compound	space group	method	total magnetic moment per atom [Bohr magnetons per atom]
MoRu	Pm-3m, no. 221	DFT-HSE06	0.8